First-principles data

## Hf2SnS2Se4 (P3m1)
HISS results
calculated direct gap E_g,dir: 2.375 eV

## Cd2Zn4SeS5 (P1), +2% uniaxial strain along [001]
DFT (r2SCAN) results
lowest Γ-point phonon frequency excluding acoustic modes (imaginary reported as negative): 51.66 cm^-1
average high-frequency dielectric constant: 5.652
zero-frequency electronic refractive index (directional average): 2.377